Calculated properties

dissociation of adsorbed SiH4 into adsorbed SiH3 and H on Si-precovered Ru(0001) (11.8 Si atoms per nm²), 1.02 nm² cell | harmonic transition-state theory on RPBE//rev-vdW-DF2 (remark: the surface itself rearranges; the layer rearranges into a lower form than its reference; the layer has a lower arrangement that the search missed) | lg(k_rev/s⁻¹) at 300 °C, site-normalised, unit coverages: -1.4
conversion of adsorbed MoF5 and adsorbed SiH3 into adsorbed MoF4 and adsorbed SiH3F on Si-terminated Mo3Si(110) | harmonic transition-state theory on r²SCAN+rVV10//rev-vdW-DF2 (remark: the same calculation in rev-vdW-DF2 missed its lab check on barriers; a bond is so stretched that an adsorbate may be little more than its pieces) | lg(k_rev/s⁻¹) at 300 °C, site-normalised, unit coverages: -0.4